r²SCAN-D4//ωB97X-D3(BJ) gives the gas-phase dissociative ionization e⁻ + Zr(OtBu)3 → Zr(OtBu)2 + OtBu⁺ (rearranged) + 2 e⁻ (remark: not checked against measurements) a minimum energy thermochemically required for the reaction at 0 K of 11.10 eV. HSE06 on r²SCAN geometries predicts that an O atom (bonded to 2 Ga and 1 Zn; 2.86 Å from the defect) at an O vacancy holding one H (charge +1; as H on metal; the missing O was bonded to 1 In, 1 Ga and 1 Zn; nearest metals Ga at 1.8 Å, Zn at 2.1 Å, In at 2.4 Å, Zn at 3.0 Å and Ga at 3.5 Å) in amorphous InGaZnO₄ (remark: such values missed their lab check; a learned potential made the glass; includes a lasting rearrangement of the glass) has a ¹⁷O NMR quadrupolar coupling parameter C_Q of 4.91 MHz. LC-ωPBE-D3(BJ)/SMD//B3LYP-D4 with no outer waters gives the aqueous half-reaction [VOF2(OH)(H2O)2] + H⁺ + e⁻ ⇌ [VOF2(H2O)3] (remark: the same calculation in ωB97M-V/SMD missed its lab check; the method's mean absolute error on like measurements is 0.44 V) a standard half-cell reduction potential versus SHE of 1.17 V. optB88-vdW//rev-vdW-DF2 gives atomic Br adlayer on Hf/N-terminated HfN(100) (A = 1.03 nm²) (remark: not checked against measurements; a forced packing, past saturation; the program warned about an electronic state) an E_f per adsorbate at 9.7 nm⁻² (average, referenced to Br₂(g)) of -2.25 eV. B2GP-PLYP-D3(BJ)//ωB97X-D3(BJ) predicts that gaseous Mo(O)HCl⁺ (quartet, rearranged, cation of: chlorohydridooxomolybdenum) has an electronic energy difference E(doublet) − E(quartet) of 0.07 eV. r²SCAN with HSE06 band edges gives the point defect Ruᵢ in ferroelectric lithium niobate (dopant-favourable growth limit, μ_Ru − μ_Ru(elemental) = 0 eV) (remark: a lower state may be missing; not checked against measurements) a defect formation energy at the valence band maximum (q = 0) of 4.17 eV. optB88-vdW//rev-vdW-DF2 gives the reaction Ti(N(CH3)2)2N* → Ti(N(CH3)2)2* + N* on N/Ti-terminated TiN(100) (remark: this method puts whole depositions too far uphill) a reaction energy with each species adsorbed separately of 3.00 eV. transition-state theory on ωB97M-V//r²SCAN+rVV10 gives the reaction Ru(EtCp)* + H2 → RuH* + EtCpH on hydroxylated monoclinic ZrO2(-111), with 4.5 bridging OH per nm², carrying the product of O-H* + Ru(EtCp)2 → O-Ru(EtCp)* + EtCpH (1.33 nm² surface unit cell, gas-phase pressure of 10 Pa) (remark: not checked against measurements; a lower path may exist; the precursor's own reaction is doubtful; the product can fall back, so it assumes a further step that takes 1 s) a base-10 logarithm of the per-site net rate in s⁻¹ at 150 °C, assuming no competing reactions of -14.1, a base-10 logarithm of the per-site net rate in s⁻¹ at 250 °C, assuming no competing reactions of -12.9, a base-10 logarithm of the per-site net rate in s⁻¹ at 350 °C, assuming no competing reactions of -12.6 and a base-10 logarithm of the per-site net rate in s⁻¹ at 450 °C, assuming no competing reactions of -11.4. r²SCAN+rVV10 gives the reaction Si-O + H2O → Si-OH + H-O of one molecule with one Si-O bond in non-crystalline silicon oxycarbide containing 9 atom % C but no H (simulation cell Si₄₂C₁₀O₆₄) (averaged over 3 representative bonds) (remark: barely checked against measurements; the glass is a bond-switching model; probably about 0.2 eV too low, to judge by coupled cluster on molecules; at some sites the attacked bond doesn't fully break; at some sites it includes the molecule's move from another atom, where it may react more easily) a ΔE‡ relative to the molecule's lowest minimum beside the bond of 1.56 eV. r²SCAN-D4//ωB97X-D3(BJ) gives the gas-phase dissociative electron attachment e⁻ + SiMe3(NiPr2) → SiMe3 + NiPr2⁻ (remark: not checked against measurements) a minimum energy thermochemically required for the reaction at 0 K of 2.89 eV. r²SCAN+rVV10 predicts that one Cr adatom on unsupported graphene with a double vacancy whose 4 dangling bonds are each capped by one H (at the site of strongest binding) (remark: the spin state depends on the k-mesh; a lower state that displaces an atom of the sheet isn't counted) has a Hirshfeld spin moment of Cr of 2.88 μB and a total spin moment of the cell of 2 μB. r²SCAN-D4//ωB97X-D3(BJ) gives the gas-phase dissociative ionization e⁻ + SiMe2(tBu) → SiMe(tBu)⁺ + CH3 + 2 e⁻ (remark: not checked against measurements) a minimum energy thermochemically required for the reaction at 0 K of 9.92 eV. PBEsol at r²SCAN's lattice predicts that Nᵢ–Oᵢ in 4H-silicon carbide (4H polytype, charge -1, Cs symmetry, local vibrational mode: the 3rd highest of 5) (remark: may lie within the host's longitudinal optical band) has a harmonic wavenumber of 1017 cm^-1. r²SCAN+rVV10 gives a C atom (bonded to N and 2 C; C-N 1.37 Å, C-C 1.40 to 1.41 Å) of intact adsorbed benzotriazole on bare Cu(111) surface (coverage = 1.14/nm2) a height relative to the topmost heavy atom of the surface before adsorption of 2.9 Å. scalar-relativistic MP2 predicts that an isolated neutral Br–Nb atom pair (lowest electronic state found, head-on collision, vs. center-of-mass energy) (remark: not checked against measurements; less sure, as one determinant describes the pair poorly) has a minimum internuclear distance at a collision energy of 1 eV of 1.841 Å, a minimum internuclear distance at a collision energy of 3 eV of 1.773 Å and a minimum internuclear distance at a collision energy of 10 eV of 1.618 Å. PBEsol predicts that a free-standing 0.49 nm thick (11-20) film of Co in P63/mmc (4 atomic layers, 300 K, current along [1-100]) (remark: not checked against measurements) has a ballistic electrical conductance per unit width with a rigid -0.2 eV shift of the Fermi level of 6.65 G₀/nm, a ballistic electrical conductance per unit width with a rigid -0.1 eV shift of the Fermi level of 6.39 G₀/nm, a ballistic electrical conductance per unit width with a rigid +0.1 eV shift of the Fermi level of 7.45 G₀/nm and a ballistic electrical conductance per unit width with a rigid +0.2 eV shift of the Fermi level of 6.36 G₀/nm.